According to HSE06, the (001) surface of chalcopyrite ZnGeAs2 (I-42d) (ending in half a plane of As over ZnGe, from the bulk band edges) has an EA of 4.25 eV. As measured, ZnGeAs2 (chalcopyrite, I-42d) has an electron affinity of 4.2 eV. According to r2SCAN, the (001) surface of stannite Cu2ZnGeS4 (I-42m) (ending in half a plane of Cu over 2 S) has a half the trace of the surface stress tensor (tensile positive) of -0.2 N/m. According to r2SCAN with HSE06 band edges, Li$_\text{Ta}$ in M-LiTa$_3$O$_8$ (8f (0.24, 0.09, 0.75), growth conditions giving the lowest defect formation energy) has a defect formation energy E^f for a mid-gap Fermi level of 3.52 eV. According to r2SCAN, Va$_\text{Se}^{0}$ in rock-salt MgSe (Se-rich regime) has a defect formation energy of 4.49 eV.